First-principles data

rev-vdW-DF2 predicts that decomposition of adsorbed Mo(C2H5)F4 to adsorbed MoF4 and adsorbed C2H5 on the Mo(110) surface (remark: DFT didn't follow the whole path) has a length of the breaking Mo-C bond in the transition state of 2.31 angstrom, an absolute value of the transition-state imaginary frequency, frozen slab of 141 cm-1, a net charge on the adsorbate at the saddle point (Bader partitioning) of -1.48 e and a zero-point energy correction to the forward activation energy of -0.03 eV.